Simulation summary

Q: What does DFT (r2SCAN) give for W substituting for Mo (8-fold site) in V4Mo3Co (P4/mmm) (1 in 12)?
A: The D(E) averaged from about 0.4 eV below to about 0.4 eV above EF is 0.796 states/eV per atom, the spin polarization near EF is 20.67 %, the total magnetization of the cell is 5.752 μB and the max. atomic spin moment ms is 1.516 μB.

Q: What does r²SCAN+D3(BJ) give for a freestanding sheet of trigonal AlSCl (P3m1, No. 156) (3 layers) (remark: doubtful)?
A: The ionization potential is 8.2 eV.

Task: estimate the r²SCAN+SOC result for gamma-SrRh2As2 (101) (7.6 Å film).
Answer: WF 4.0 eV

Task: estimate the MACE-MPA-0 (machine-learned potential) result for triclinic InGa3Al2AsSb5 (P1, No. 1).
Answer: ΔEf -0.2 eV/atom

Task: estimate the MEAM (force field) result for monoclinic Co2Ni3Al2 (C2/m, No. 12) (remark: without LO-TO splitting).
Answer: highest-frequency Γ mode without LO–TO splitting 439 cm-1

Q: What does DFT-PBEsol give for hexagonal CrRh2 (10-10) (P63/mmc, No. 194) (9.2 Å film) (remark: doubtful)?
A: The WF is 4.7 eV.

Q: What does DFT-PBEsol give for Y_Ba in triclinic Ba2LaRuO6 (P-1, No. 2) (1 in 6) (remark: not the ground state)?
A: The energy of substitution is -0.9 eV.

Task: estimate the r²SCAN+SOC result for Vac_Hf (q = 0) in trigonal HfTiSi (P31m, No. 157) (27-atom cell, from the pure elements) (remark: doubtful: it includes the strain energy of another functional's geometry).
Answer: defect formation enthalpy ΔHf 4.5 eV

Q: What does hybrid DFT (HSE06) give for a (001) film of TaMo (about 11 Å thick ({110} on the underlying cubic axes), with Ti for the outermost Ta)?
A: The WF is 4.6 eV.

Task: estimate the hybrid DFT (HSE06) result for Zr_Hf (q = 0) in tetragonal ordered Hf0.5Zr0.5O2 (I41/amd, No. 141) (24-atom cell).
Answer: calculated maximum gap around the Fermi energy 5.100 eV and calculated gap between the highest occupied and lowest unoccupied levels 5.100 eV

Task: estimate the M05 result for Ge_Ga (site 1 of 2) in rhombohedral Sc3GaO6 (R-3, No. 148) (1 in 4) (remark: doubtful).
Answer: total magnetization of the cell 0.000 μB and max. atomic spin moment ms 0.000 μB

Task: estimate the DFT-PBEsol result for CsRb3Mg4P4 (I4mm).
Answer: ΔEf -0.6 eV/atom

Task: estimate the DFT (r2SCAN) result for Vac_Fe (q = 0) (site 2 of 5) in orthorhombic Fe7NiB4 (Amm2, No. 38) (36-atom cell).
Answer: D(E) averaged from about 0.4 eV below to about 0.4 eV above EF 0.455 states/eV per atom, spin polarization near EF -42.60 %, total magnetization of the cell 47.68 μB and max. atomic spin moment ms 2.719 μB

Q: What does r²SCAN+SOC give for orthorhombic Sc2Pt4AlSi (Amm2, No. 38) (remark: doubtful: it includes the strain energy of another functional's geometry)?
A: The ΔEf is -1.2 eV/atom.

Task: estimate the DFT (r2SCAN) result for triclinic Rh2CuAgAl8 (P-1, No. 2).
Answer: lattice parameter along the a axis 4.669 Å, b lattice parameter 6.296 Å and lattice parameter c 6.932 Å

Q: What does optB88-vdW give for tetragonal LaPd4In2 (101) (I4/mmm, No. 139) (13.1 Å film)?
A: The WF is 4.6 eV.

Q: What does PBEsol+D3 give for orthorhombic ordered Mg0.25Zn0.75Se0.5S0.5 (Cmm2, No. 35)?
A: The V/N is 22 Å³/atom.

Q: What does DFT-PBEsol give for monoclinic Co5NiAg2 (Cm, No. 8)?
A: The D(E) averaged from about 0.4 eV below to about 0.4 eV above EF is 1.050 states/eV per atom, the spin polarization near EF is -67.17 % and the max. atomic spin moment ms is 1.698 μB.

Q: What does r²SCAN+SOC give for trigonal ordered Hf0.25Zr0.5Ti0.25N (11-20) (P3m1, No. 156) (7.7 Å film) (remark: doubtful: it includes the strain energy of another functional's geometry)?
A: The surface formation energy is 2.5 J m-2.

Q: What does r²SCAN+D3(BJ) give for a freestanding sheet of rhombohedral Ti2PS2 (R-3m, No. 166) (1 layer)?
A: The ΔEf is -1.4 eV/atom.

Task: estimate the DFT (r2SCAN) result for I_Se (next to 1 Sn and 2 V) in monoclinic VSnS2Se2 (Cm, No. 8) (1 in 12) (remark: doubtful: it includes the strain energy of another functional's geometry).
Answer: energy of substitution -1.0 eV

Task: estimate the WC result for monoclinic ordered InCl0.6I0.4 (100) (C2/m, No. 12) (6.3 Å film).
Answer: EA 2.8 eV

Q: What does N12 give for Vac_Se (q = 0) (next to 3 Pb and 3 Sn) in trigonal Pb3Sn3S4Se2 (P3m1, No. 156) (36-atom cell, from the pure elements)?
A: The defect formation enthalpy ΔHf is 1.6 eV.

Q: What does DFT-PBEsol give for Vac_Sb (q = 0) (site 3 of 3) in orthorhombic ordered CoAs0.25Sb0.75 (Pmm2, No. 25) (32-atom cell)?
A: The D(E) averaged from about 0.4 eV below to about 0.4 eV above EF is 0.801 states/eV per atom.

Q: What does DFT (r2SCAN) give for tetragonal Nb3Ni2 (110) (I4/mmm, No. 139) (6.8 Å film)?
A: The mean nearest-neighbour distance is 2.561 Å, the film thickness measured between the outermost atomic centers is 4.726 Å and the minimum distance between any two atoms is 2.465 Å.

Q: What does DFT-PBEsol give for a slab model of the (010) surface of LaIrAl (about 8 Å thick (on the ordered crystal's own axes), with Ga for the outermost Al)?
A: The calculated bandgap energy is 0.0 eV.

Task: estimate the DFT-PBEsol result for Cu_Ni (site 3 of 4) in tetragonal MnFe2Ni3 (P4/mmm, No. 123) (8.33% Cu).
Answer: D(E) averaged from about 0.4 eV below to about 0.4 eV above EF 1.040 states/eV per atom, spin polarization near EF 1.33 %, total magnetization of the cell 31.05 μB and max. atomic spin moment ms 2.546 μB

Q: What does DFT (LDA) give for Pb_In (site 2 of 2) in orthorhombic ordered In1.5Al1.5BN4 (Cmm2, No. 35) (1 in 6) (remark: doubtful)?
A: The total magnetization of the cell is 0.490 μB and the max. atomic spin moment ms is 0.086 μB.

Q: What does N12-SX give for the (100) surface of HgZn2SSe2 (I-4m2) (4.0 Å film)?
A: The calculated minimum direct band gap is 2.534 eV.

Task: estimate the PBEsol+DMFT result for tetragonal CsRh2As2 (I4/mmm, No. 139).
Answer: maximum long-time d-shell magnetic moment in the paramagnetic phase 0.023 μB, max. d-shell μ_inst 1.223 μB and m*/m_band 1.061

Q: What does DFT (r2SCAN) give for tetragonal Ba3Mg2 (101) (P4/mmm, No. 123) (12.6 Å film)?
A: The WF is 2.7 eV.

Q: What does DFT (r2SCAN) give for Ca_Sn in stannite-type copper zinc tin sulfide (1 in 4)?
A: The calculated maximum gap around the Fermi energy is 0.462 eV and the calculated gap between the highest occupied and lowest unoccupied levels is 0.000 eV.